Computed values

Q: What does r2SCAN give for Ga$_{3}$BN$_{2}$P$_{2}$ in P3m1?
A: The volume is 13.6 Å³/atom.

Q: What does SevenNet-0 (machine-learned potential) give for Hf2VC3 in I4/mmm?
A: The lowest optical phonon at the zone centre (negative if imaginary) is 101.0 cm⁻¹.

Task: estimate the LDA result for an isolated sheet of NaTaOCl$_{4}$ in C2/m (2-layer slab) (remark: doubtful: the cells may differ in a second way, such as a distortion that only some of them made, so their differences needn't come from the stated change).
Answer: ionization energy 8.10 eV

Q: What does HISS give for the Sn$_{Al}$ defect in inverse perovskite Ce$_{3}$AlC (substitution level 1/8)?
A: The density of states within about 0.4 eV of the Fermi level is 0.414 states/eV per atom, the spin polarisation near the Fermi level is 0.97 %, the net spin moment of the cell is 25.04 μB and the largest spin moment on one atom is 0.936 μB.

Task: estimate the PBEsol result for La$_{2}$YCu$_{3}$O$_{6}$ in C2/m (remark: doubtful).
Answer: mean electron mass 0.71 m_e

Q: What does r²SCAN+D3(BJ) give for a (110) slab of Al$_{2}$SiSe in I$\bar{4}$2d (slab thickness = 4.0 Å) (remark: doubtful: it includes the strain energy of another functional's geometry)?
A: The surface energy is 0.73 J/m2.

Task: estimate the HSE06 result for the Mg$_{In}$ defect in ordered In$_{0.2}$Al$_{0.8}$P in Cm (substitution level 1/5) (remark: doubtful: it includes the strain energy of another functional's geometry).
Answer: substitution energy 0.74 eV

Q: What does HSE06 give for the (11-20) surface of In3Se in R-3m (5.9 Å film) (remark: doubtful)?
A: The work function is 3.91 eV.

Task: estimate the r²SCAN+D3(BJ)-ATM result for the V$_{O}^{0}$ defect in a sheet of CaOCl (supercell size: 24 atoms).
Answer: electron affinity 3.80 eV

Q: What does BEEF-vdW give for a film, in (110) orientation, of Ni$_{4}$Zn (approx. thickness: 12 Å, orientation: {210} (parent cubic basis), substitution: Co for outermost Ni)?
A: The work function is 4.49 eV.

Q: What does HSE06 give for a neutral C vacancy (next to 6 Hf) in Hf3TiC2N2 in P4/mmm (32-atom cell)?
A: The density of states within about 0.4 eV of the Fermi level is 0.264 states/eV per atom.

Task: estimate the SOGGA11 result for the Cu$_{S}^{0}$ defect (next to 3 Cr and 1 Cu) in A-site-ordered spinel CuGaCr$_{4}$S$_{8}$ (28-atom supercell, referenced to the pure elements) (remark: not the ground state; doubtful: it includes the strain energy of another functional's geometry).
Answer: defect formation energy 2.89 eV